Computed values

CrH<sub>5</sub>Rb<sub>2</sub> in P4/mmm; r2SCAN+rVV10 (remark: not the ground state); magnetic moment 0.38 μB/atom